DFT results

Calculations on the gas-phase dissociative ionization e⁻ + SiMe3(NHMe) → SiMe2(NHMe)⁺ + CH3 + 2 e⁻ with CCSD(T)//ωB97X-D3(BJ) (remark: not checked against measurements) yield a thermodynamic threshold (T = 0 K) of 9.41 eV.